{"compound": "Ta substituting for Si at the (114)[1-10] symmetric tilt grain boundary in C11b WSi2", "system": "substituting for Si 1.9 Å from the boundary plane, one solute atom per 0.82 nm²", "method": "r2SCAN", "remark": "not checked against measurements", "impurity segregation energy with respect to a substitutional lattice site in bulk WSi2 (negative if bound) [eV]": -0.75}